First-principles data

Calculations on a Zr atom (bonded to 7 O at 1.96 to 2.42 Å; 0.3 Å into the amorphous SiO2 from the SiO2/Hf0.5Zr0.5O2 interface nearest the channel's lower face) in a stack of (001) silicon with Hf0.5Zr0.5O2 over an interlayer of SiO2 with PBEsol ΔSCF on HSE06 geometries (remark: atoms' shifts narrowly missed their lab check; one small model of the interface; a final state kept from drawing electrons into an empty level; includes this model's interface dipole) yield a Zr 3d chemical shift from the average binding energy in the bulk-like region of the amorphous Hf0.5Zr0.5O2 of 0.08 eV, a Zr 3d XPS shift (initial-state part, referenced to the average peak position inside the amorphous Hf0.5Zr0.5O2 film) of -0.09 eV and a screening contribution to the Zr 3d binding energy shift relative to the average in the amorphous Hf0.5Zr0.5O2 interior of 0.17 eV.